{"formula": "3C-SiC", "case": "Al on the C site", "xc": "DD-RSH-CAM", "d_NN(Al–C) at q = +5 [Å]": 1.97, "off-center displacement of Al (charge state +5) [Å]": 1.61, "d_NN(Al–C) at q = +4 [Å]": 2.01, "off-center displacement of Al (charge state +4) [Å]": 1.53, "d_NN(Al–C) at q = +3 [Å]": 2.05, "off-center displacement of Al (charge state +3) [Å]": 1.42}